DFT results

## rhombohedral NbBS (R-3m)
r2SCAN+rVV10 results
volume: 14 Å³/atom

## Mn₀.₀₆₇Al₀.₉₃₃As (F-43m), random solid solution
r2SCAN meta-GGA results
volume: 23 Å³/atom

## monoclinic PdSO₃ (P2₁/m)
r2SCAN+rVV10 results
volume: 14 Å³/atom

## Mg₀.₁₃₃Ge₀.₈₆₇Te (R3m), random solid solution
r2SCAN+rVV10 results
volume: 27 Å³/atom